Task: estimate the HSE06 hybrid DFT result for P$_{\mathrm{S}}$ (site 3 of 5) in a sheet of Hf$_{2}$S$_{5}$Te$_{3}$Zr$_{2}$ (site fraction 1/15) (remark: doubtful: it includes the strain energy of another functional's geometry).
Answer: substitution energy E$_{sub}$ 2.12 eV

Task: estimate the GGA-PBEsol result for a neutral Ir-on-Cr antisite in MoCr4Ir (F-43m) (24-atom cell).
Answer: density of states N(E) averaged over approximately E$_{F}$ ± 0.4 eV 0.887 states/eV per atom

Q: What does GGA-PBEsol give for monoclinic Cu$_{2}$HfMg$_{2}$O$_{8}$Si (C2/m)?
A: The V/N is 10.5 A^3/atom.

Task: estimate the r2SCAN meta-GGA result for Sb$_{\mathrm{Sn}}$ (site 1 of 6) in monoclinic Ge$_{2}$Sn$_{3}$ (C2) (site fraction 1/18).
Answer: lattice parameter along the a axis 6.242 angstrom, b 31.15 angstrom, lattice parameter c 4.429 angstrom, average distance from the dopant site to its 4 nearest neighbors 2.785 angstrom and relative change in mean atomic volume 0.735 %

Task: estimate the r2SCAN meta-GGA result for the (11-20) surface of RhCo (P-3m1) (7.8 Å film).
Answer: total magnetic moment per atom 1.27 Bohr magnetons per atom

Task: estimate the GGA-PBEsol result for W$_{\mathrm{Nb}}$ in orthorhombic NbO$_{4}$V (Pmma) (site fraction 1/4) (remark: doubtful: the moment doesn't fit the electron count, so bands are partly filled on this k-mesh).
Answer: density of states N(E) averaged over approximately E$_{F}$ ± 0.4 eV 0.391 states/eV per atom, spin polarisation in the vicinity of the Fermi level 22.37 %, cell spin magnetic moment 7.941 μB and highest spin moment of any atom 1.246 μB

Q: What does GGA-PBEsol give for Ga$_{\mathrm{Cu}}$ in L11 CuPt (R-3m) (site fraction 1/16)?
A: The substitution energy E$_{sub}$ is -1.01 eV.

Task: estimate the r2SCAN meta-GGA result for a (11-20)-oriented film of LaP$_{2}$Sc (thickness ≈ 12 Å, indices referred to the ordered cell, Y substituted for the outermost La).
Answer: electron work function 3.99 eV

Task: estimate the r2SCAN meta-GGA result for S substituting for Cl in CsClF2 (R-3m) (1 in 8).
Answer: lattice parameter along the a axis 5.023 angstrom, lattice parameter c 16.25 angstrom, average distance from the dopant site to its 2 nearest neighbors 1.836 angstrom and relative change in mean atomic volume -0.423 %

Task: estimate the GGA-PBEsol result for Ga$_{\mathrm{Zn}}$ (next to 1 Ni, 7 Rh and 6 Zn) in trigonal NiRh$_{2}$Zn$_{3}$ (P-3m1) (site fraction 1/18).
Answer: substitution energy E$_{sub}$ -1.04 eV

Task: estimate the r2SCAN+SOC result for a monoclinic Pd$_{5}$Pt(100) slab (C2/m) (6.7 Å thick film).
Answer: electron work function 5.30 eV

Task: estimate the r2SCAN meta-GGA result for Te$_{\mathrm{Mo}}$ in rocksaline MgMoN$_{2}$ (site fraction 1/8).
Answer: lattice parameter along the a axis 2.946 angstrom, lattice parameter c 10.54 angstrom, average distance from the dopant site to its 6 nearest neighbors 2.180 angstrom and relative change in mean atomic volume 2.676 %

Q: What does r2SCAN meta-GGA give for tetragonal Mo$_{5}$W$_{2}$ (I4/mmm)?
A: The V/N is 15.7 A^3/atom.

Q: What does HSE12s give for a rhombohedral BeS$_{3}$Te$_{2}$Zn$_{4}$(11-20) slab (R3m) (5.9 Å thick film)?
A: The electron affinity χ is 3.52 eV.

Q: What does optPBE-vdW give for Ru7Co5 (P3m1) (remark: not the ground state)?
A: The density of states N(E) averaged over approximately E$_{F}$ ± 0.4 eV is 1.131 states/eV per atom, the spin polarisation in the vicinity of the Fermi level is -10.86 % and the highest spin moment of any atom is 1.452 μB.

Task: estimate the r2SCAN+D3(BJ) result for a sheet of Hf5S6Se4 (C2/m) (1 layer) (remark: doubtful).
Answer: CBM effective mass 0.58 m₀